First-principles data

## B<sub>2</sub>NP in No. 160
PBE results
B<sub>0</sub>: 212 GPa

## CuAgCo<sub>2</sub> in No. 187
PET-OMat-S (machine-learned potential) results
B<sub>0</sub>: 143 GPa

## CuCoAl2 in P4/mmm
revPBE results
B<sub>0</sub>: 143 GPa

## In<sub>3</sub>GaAs<sub>3</sub>Bi in No. 38
PBEsol results
B<sub>0</sub>: 49 GPa

## Zn<sub>5</sub>MgO<sub>6</sub> in No. 8
rigid-ion Morse (force field) results
B<sub>0</sub>: 145 GPa

## GaMgLi<sub>2</sub> in No. 194
PBEsol results
B<sub>0</sub>: 31 GPa

## ZrRh in Pm-3m
WC results
B<sub>0</sub>: 182 GPa

## Ga<sub>2</sub>Al<sub>3</sub>P<sub>3</sub>Sb<sub>2</sub> in No. 160
SevenNet-l3i5 (machine-learned potential) results
B<sub>0</sub>: 63 GPa